DFT results

With r²SCAN+rVV10, we obtain for a (10-10) slab of manganese chromium telluride Mn3Cr2Te8 [P-3m1] (top layer a half-occupied layer of Te, then 2 Te and MnCr2 and, on the other side, top layer a half-occupied layer of Te, then 2 Mn) a mean specific surface energy of 0.64 J/m^2 and an average of the principal surface stresses (mean of both faces, tension positive) of 0.4 N/m.
With r2SCAN meta-GGA, we obtain for the (110) surface of ZnBeS2 [Pna21] (ending in ZnS over ZnS and, on the other side, ending in Zn over S) a mean specific surface energy of 0.57 J/m^2, a depth of empty surface states below the conduction band minimum of 0.10 eV and an average of the principal surface stresses (mean of both faces, tension positive) of 0.1 N/m.